Simulation summary

formula & symmetry & theory & splitting of the top two valence bands [eV] \\
\hline
K$_{5}$ClF$_{4}$ & R-3m, No. 166 & r²SCAN & 0.00 \\
PbSnTe$_{2}$ & R-3m, No. 166 & r2SCAN+rVV10 & 1.45 \\
K$_{10}$Se$_{4}$S & I4/m, No. 87 & r2SCAN+rVV10 & 0.00 \\
TlSc(SO$_{4}$)$_{2}$ & P-3m1, No. 164 & r²SCAN & 0.00 \\
Rb$_{2}$Cu$_{2}$ThSe$_{4}$ & C2/m, No. 12 & r2SCAN+rVV10 & 0.26 \\
Rb$_{2}$LiVO$_{4}$ & Cmc2$_{1}$, No. 36 & r²SCAN & 0.00 \\
KVO2(SO4)·H2O & P212121 & r²SCAN & 0.00 \\
Ca$_{2}$GaNbO$_{6}$ & C2/m, No. 12 & r²SCAN & 0.15 \\
C$_{17}$H$_{15}$NO$_{4}$S & P-1, No. 2 & r2SCAN+rVV10 & 0.01 \\
BaAuP & P2$_{1}$3, No. 198 & r2SCAN+rVV10 & 0.00 \\
BaAl$_{2}$O$_{4}$ & P2$_{1}$2$_{1}$2$_{1}$, No. 19 & r²SCAN & 0.00 \\
K2GaB5O10·4H2O & C2221 & r²SCAN & 0.00 \\